DFT results

Compound; Case; Method; Remark; Ga 1s BE shift (initial state only) vs. mean Ga BE of the defect-free film [eV]; Defect-induced initial-state shift in the Ga 1s binding energy of the same atom [eV]
reduced-density amorphous InGaZnO4 (ρ = 5.24 g cm⁻³); "Ga atom (with a share of the trapped electrons; neighbours O at 1.86, 1.89 and 1.95 Å; nearest metal Ga at 2.58 Å; 1.44 Å from the defect) at an O vacancy holding one H (charge -1; as H on metal; the missing O was bonded to 2 Ga and 1 Zn; nearest metals Ga at 1.4 Å, Ga at 1.4 Å, Zn at 1.9 Å, Ga at 3.8 Å and In at 3.8 Å)"; DFT (r2SCAN); "not checked against measurements; a learned potential made the glass; metals trap two of the electrons, and in HSE06 such forms are almost never as stable as charge +1; without the cell's charged background, about 0.2 eV higher per unit of positive charge; with the core hole its sign may differ"; 0.08; -0.05